DFT results

When Ra2ZrSi2O8 (C2/m, #12) is calculated with DFT (r2SCAN), the volume is 16.9 Å³ per atom. We ran DFT (r2SCAN) on U2Cr2C3 (C2/m, #12) and found that its density is 12.10 g/cm³, its energy above competing phases is -57 meV/atom, its cohesive energy is 6.07 eV/atom and its states at Fermi level is 0.70 per eV per atom.